Computed values

bare β-Si3N4(10-10), surface Si atom (bonded to 3 N, and to N of the adsorbate; 0.4 Å above the adsorbate-free surface's top heavy atom; one of 2 alike) beside intact adsorbed Hf(NMe2)4, coverage 0.76 per nm² / r2SCAN+rVV10 (remark: at best metastable, as a reacted form is lower; a bond of the surface opens) / shortest bond length Si-N: 1.67 Å / longest bond length Si-N: 1.75 Å / bond length Si-N (to the adsorbate): 1.85 Å